| Crystal | Symmetry | experimental value | Theory | Formation enthalpy [eV/atom] |
|---|---|---|---|---|
| ScTi4N5 | Immm | - | DFT-r2SCAN | -1.98 |
| Zr2ReIn | P4/mmm | - | DFT-r2SCAN | -0.39 |
| CuMg3O4 | I4/mmm | - | DFT-r2SCAN | -2.40 |
| BeZnSi2P4 | I-42m | - | DFT-r2SCAN | -0.40 |
| RbInTe2 | I4/mcm | - | DFT-r2SCAN | -0.91 |
| SrCu3Mn4O12 | Im-3 | - | r2SCAN+U | -1.71 |
| NaGdCl4 | P-1 | - | r2SCAN+rVV10 | -2.50 |
| Tl2BiSbTe4 | R-3m | - | r2SCAN+rVV10 | -0.29 |
| antifluorite K2S | - | formation enthalpy = -376.6 kJ/mol (cubic, 298 K) | r2SCAN+rVV10 | -1.27 |
| rutile TiO2 | P4_2/mnm | formation enthalpy = -944.75 kJ/mol (rutile, 298.15 K, oxygen combustion calorimetry) | r2SCAN+U+rVV10 | -3.30 |
| Hf5Ge3 | P63/mcm | - | DFT-PBEsol | -0.75 |
| MoGe2 | Pnma | - | DFT-r2SCAN | -0.14 |